First-principles data

formula  system  method  remark  trap energy ET − EV for the +1/-1 transition, referenced to the Ge valence band [eV]
interstitial H near the interface of GeO2 on Ge(001)  5.0 Å into the amorphous GeO2 from interface 1, bonded to 1 O at charge +1, bonded to 1 O at charge -1  HISS  one site in one model; includes a wider rearrangement of the stack; the H stays a proton, with its electrons on the stack's own atoms; not converged with the cell's size; its depth differs with its charge; the same calculation in HSE06 missed its lab check  0.60